First-principles data

* 1L-MoSTe/1L-WTeSe: HSE06 with r2SCAN's spin-orbit shift calculated Eg(WTeSe) 1.493 eV, calculated Eg(MoSTe) 1.490 eV
* In₀.₅Ga₀.₅P on GaAs(001) with F incorporated interstitially at the interface, impurity sheet density 1.56×10¹⁴ cm⁻²: r2SCAN meta-GGA ΔE (interstitial in GaAs interior minus main interface site) 0.30 eV, ΔE (main interface site → interfacial interstitial site) 0.00 eV, ΔE (interstitial in In₀.₅Ga₀.₅P interior minus main interface site) 0.24 eV
* hexagonal Al₅C₃N(0001) grown on cubic CeO₂(111): r2SCAN+rVV10 work of separation 1.05 J/m², d_min (film–substrate) 1.90 Å, interfacial dipole energy -0.15 eV
* Nb3Au2 on SiGe(001): r2SCAN with HSE06 band edges (remark: this method failed its lab check) barrier height ΦBn 0.50 eV, barrier height ΦBp 0.53 eV
* Pt₃Te₄ on 4H-SiC(0001̄): r2SCAN meta-GGA interfacial energy per unit area (γ_int) 0.78 J/m²
* a-TaO₁.₅₂N₀.₆₅/1L WS₂: dielectric-dependent PBE0 (remark: a learned potential made the glass; this method failed its lab check) calculated Eg of the dielectric 3.812 eV
* tetragonal LaOBr(001) grown on cubic CoSi₂(110): r2SCAN+rVV10 (remark: this method missed its lab check) static relative permittivity of the film normal to the interface 11.1
* amorphous BScO3 on 4H-SiC: r2SCAN with hybrid band edges (remark: a learned potential made the glass) valence-band offset ΔEv (hole barrier) 2.80 eV
* hexagonal Mg(0001) grown on tetragonal AuI(001): r2SCAN+rVV10 (remark: this method failed a lab check: work of separation) work of separation 0.26 J/m²
* tetragonal BaSrTi₂O₆(100) [perovskite (110)] covered by cubic YB₆(110): r2SCAN+rVV10 with HSE06 band edges (remark: this method failed a lab check: a barrier's change between two metals on one substrate) barrier height ΦBn 0.42 eV, barrier height ΦBp 2.88 eV
* cubic CuBr(110)/cubic ZnS(110) interface: r2SCAN+rVV10 with dielectric-dependent hybrid r2SCAN band edges (remark: not checked against measurements) valence band offset ΔEv (positive if lower in ZnS) 0.99 eV, conduction band offset ΔEc (positive if lower in ZnS) -0.29 eV
* ScPd₃ on SiGe(110): r2SCAN meta-GGA interfacial energy per unit area (γ_int) 0.15 J/m²
* phosphorene on PtSeTe: r2SCAN+rVV10 interlayer binding energy per unit area 18.18 meV/Å², interlayer distance 3.579 Å, interface dipole potential step 0.133 eV
* a-Si₀.₉Lu₀.₁O₁.₉₅/Si: r2SCAN with hybrid band edges (remark: a learned potential made the glass; this method failed its lab check) conduction-band offset ΔEc (Si₀.₉Lu₀.₁O₁.₉₅ relative to Si) 2.852 eV, valence-band offset ΔEv (hole barrier) 4.941 eV
* a-Al₂O₃ with a largely disordered Zn₃Nb metal gate: r2SCAN with HSE06 band edges (remark: a learned potential made the glass; doubtful) barrier height ΦBp 4.608 eV
* Fm-3m Cu(100) on R-3 CaMgC2O6(10-14): r2SCAN+rVV10 (remark: this method failed a lab check: work of separation) work of separation 0.59 J/m²
* Ir₂P on Si(111): r2SCAN meta-GGA interfacial energy per unit area (γ_int) -0.34 J/m²
* Si(111)/Y₃Si₅(0001) heterointerface with Ge atoms occupying Si sites, impurity sheet density 1.3×10¹⁴ cm⁻²: r2SCAN meta-GGA (remark: an idealized interface; this method failed its lab check) Schottky barrier height for electrons, φBn 0.09 eV, φB,p 0.69 eV
* X₁-La₂SiO₅(100)/orthorhombic GeSe(100) interface: r2SCAN+rVV10 with HSE06 band edges valence band offset ΔEv (positive if lower in GeSe) -2.74 eV, conduction band offset ΔEc (positive if lower in GeSe) 2.17 eV
* cubic ZrRu(111) grown on orthorhombic BaSi₂O₅(100): r2SCAN+rVV10 (remark: this method failed a lab check: work of separation) work of separation 1.02 J/m²
* cubic BaZrO₃(110)/cubic Rb₂SnCl₆(110) interface: r2SCAN+rVV10 with HSE06 band edges valence band offset ΔEv (positive if lower in Rb₂SnCl₆) 1.16 eV, conduction band offset ΔEc (positive if lower in Rb₂SnCl₆) 2.07 eV
* orthorhombic TaVO₅(100) covered by orthorhombic Co₂Si(100): r2SCAN+rVV10 with HSE06 band edges (remark: this method failed a lab check: a barrier's change between two metals on one substrate) barrier height ΦBn 0.17 eV, barrier height ΦBp 3.32 eV
* Bi(0001) on a ZrO₂(001) (baddeleyite type) substrate: r2SCAN+rVV10 with HSE06 band edges barrier height ΦBn 1.67 eV
* I-42d ZnSnP2(110) on P-4m2 Ga2AsP(112) [zincblende (110)], fit 3: r2SCAN+rVV10 (remark: not checked against measurements) valence band offset ΔEv (positive if lower in Ga₂AsP) -0.09 eV, conduction band offset ΔEc (positive if lower in Ga₂AsP) -0.20 eV
* SnP₃ on H-terminated diamond(111): r2SCAN meta-GGA interfacial energy per unit area (γ_int) -0.77 J/m²
* trigonal B₂O₃(011̄1) grown on half-Heusler ZrCoBi(110): r2SCAN+rVV10 work of separation 0.47 J/m², d_min (film–substrate) 2.00 Å, interfacial dipole energy 0.44 eV
* Rh(001) on a HfO₂(210) (polar orthorhombic hafnia type) substrate: r2SCAN+rVV10 (remark: this method failed a lab check: a work of adhesion's change between two substrates) work of separation 1.78 J/m², adhesion energy Wad (capped at twice the metal's surface energy) 1.78 J/m², Young contact angle θY 115 degrees
* orthorhombic Nb₂C(100) grown on β-BaCu₄S₃(010): r2SCAN+rVV10 (remark: this method failed a lab check: work of separation) work of separation 2.28 J/m²
* R-3c InBO3(10-14) on Pnma Ca2Ge(001): r2SCAN+rVV10 work of separation 1.81 J/m², d_min (film–substrate) 2.24 Å, interfacial dipole energy 1.25 eV
* Ni(001) on a La-ended X1 oxyorthosilicate-structured La₂SiO₅(010) substrate: r2SCAN+rVV10 (remark: this method failed a lab check: a work of adhesion's change between two substrates) work of separation 1.29 J/m², adhesion energy Wad (capped at twice the metal's surface energy) 1.29 J/m², Young contact angle θY 124 degrees
* VRh on c-BN(110): r2SCAN meta-GGA interfacial energy per unit area (γ_int) 3.29 J/m²
* tetragonal BaSrTi₂O₆(110) [perovskite (100)] covered by fcc Rh(100): r2SCAN+rVV10 with HSE06 band edges (remark: this method failed a lab check: a barrier's change between two metals on one substrate) barrier height ΦBn 0.54 eV, barrier height ΦBp 2.76 eV